DFT results

intermetallic Co4AgRu5 (space group No. 123), +2% uniaxial strain along [100], other dimensions held by SevenNet-0 (machine-learned potential) → energy relative to the unstrained cell 4.165 meV/atom, uniaxial stress, positive in tension 5.091 GPa